First-principles data

formula & symmetry & case & theory & efficiency of a flat lens's zone at 633 nm [%] \\
\hline
YBi5Ti3MoO18 & P1 & - & Meep, on r²SCAN with the gap of HSE06 & 56 \\
CaTi2SnO6 & Pmc21 & - & Meep, on r²SCAN with the gap of HSE06 & 56 \\
YBi7Ti6O24 & P1 & gap: own, wavelength: 633, pitch: 285, height: 316 & Meep, on r²SCAN & 66 \\
mercury titanate & R-3c & - & Meep, on r²SCAN+rVV10 with the gap of HSE06 & 68 \\